r2SCAN+rVV10 predicts that trigonal C<sub>6</sub>H<sub>18</sub>Cl<sub>2</sub>N<sub>18</sub>NiO<sub>4</sub> (P3) has a mean Bader charge on nickel atoms of 1.22 e, a mean Bader charge on carbon atoms of 1.35 e, a mean Bader charge on oxygen atoms of -1.06 e, a mean Bader charge on nitrogen atoms of -0.83 e, a mean Bader charge on hydrogen atoms of 0.40 e and a mean Bader charge on chlorine atoms of 1.28 e.
r2SCAN+rVV10 predicts that triclinic C<sub>12</sub>H<sub>12</sub>N<sub>4</sub>O<sub>3</sub> (P-1) has a formation energy of -0.2 eV per atom.